DFT results

Ag4Cu3 (001) surface (No. 12), film 22.6 angstroms in thickness; r2SCAN+D4; WF 4.19 eV
WSi2C3 (010) surface (No. 44), film 9.6 angstroms in thickness; BLYP; WF 4.97 eV
Mn3Co5Ni2 (110) surface (No. 123), film 6.9 angstroms in thickness; r2SCAN (remark: not the ground state); WF 4.33 eV
VRh8 (I4/mmm), (110) surface, 11.3 Å film; HSE06; WF 4.79 eV
Au8Ge (I4/mmm), (110) surface, 12.3 Å film; HSE06; WF 4.83 eV
CuGaAl (100) surface (No. 129), film 4.1 angstroms in thickness; PBEsol (remark: doubtful); WF 4.52 eV
Ca3IrAl3Si2, (10-10) slab, approximately 12 Å thick, indexed in the unit cell of the ordered structure; HSE06; WF 2.96 eV
Sr2CuO2ClI (100) surface (No. 107), film 5.9 angstroms in thickness; HSE06; WF 4.47 eV
CoNiTe4 (C2/m), (010) surface, 5.7 Å film; r2SCAN; WF 4.82 eV
WAlO4 (010) surface (No. 14), film 9.0 angstroms in thickness; r2SCAN; WF 4.78 eV
HfPtSi2 (Pmn21), (010) surface, 17.1 Å film; r2SCAN; WF 3.82 eV
La2Ir2Cu (100) surface (No. 71), film 8.6 angstroms in thickness; HSE06; WF 2.86 eV
ScPd7As2 (100) surface (No. 139), film 4.0 angstroms in thickness; HSE06; WF 4.38 eV
TiW2 (101) surface (No. 139), film 11.9 angstroms in thickness; r2SCAN+SOC; WF 4.04 eV
PtPdTeSe3 (Pc), (010) surface, 6.0 Å film; HSE06; WF 4.71 eV
Ti2Al3 (I4/mmm), (100) surface, 8.3 Å film; PBEsol; WF 3.72 eV
LaRu2Sb2, (101) film, about 8 Å thick (on the ordered crystal's own axes), with P for the outermost Sb; HSE06; WF 4.39 eV
TiAuAl (11-20) surface (No. 194), film 4.4 angstroms in thickness; r2SCAN; WF 4.71 eV
Hf5Fe4Pd (101) surface (No. 123), film 12.1 angstroms in thickness; HLE17; WF 4.08 eV
Hf3IrAu2Al3 (10-10) surface (No. 189), film 11.6 angstroms in thickness; r2SCAN+SOC; WF 3.70 eV
TaNb2C2 (11-20) surface (No. 166), film 9.4 angstroms in thickness; HSEsol+SOC; WF 3.37 eV
MgRh4Ge6 (001) surface (No. 121), film 4.5 angstroms in thickness; rev-vdW-DF2; WF 4.97 eV
Ni4AgAl5 (101) surface (No. 123), film 11.3 angstroms in thickness; PBEsol; WF 4.43 eV
CaNi4Si2 (101) surface (No. 140), film 5.1 angstroms in thickness; MGGAC (remark: doubtful: the cells may differ in a second way, such as a distortion that only some of them made, so their differences needn't come from the stated change); WF 3.57 eV
Hf2AsP (11-20) surface (No. 160), film 5.5 angstroms in thickness; r2SCAN+SOC; WF 4.21 eV
VWMo2Si8 (010) surface (No. 35), film 11.7 angstroms in thickness; PBEsol; WF 4.43 eV
Mg4CuZn, (100) slab, thickness ≈ 13 Å; HSE06; WF 3.43 eV
YCu2Si2, (100) slab, ~8 Å thick, outermost Cu replaced by Ni; PBEsol; WF 4.26 eV
MgAg2Cu (100) surface (No. 139), film 10.0 angstroms in thickness; PBEsol; WF 4.11 eV
GaSF, Br substituting for S in a sheet, 1 in 12; r2SCAN+D4 (remark: doubtful); WF 2.97 eV
Co3Ga, (100) slab, ~7 Å thick, outermost Ga replaced by Sn; r2SCAN (remark: doubtful); WF 4.38 eV
Ti6Bi2P, (10-10) film, about 12 Å thick (on the ordered crystal's own axes), with Sc for the outermost Ti; PBEsol; WF 3.62 eV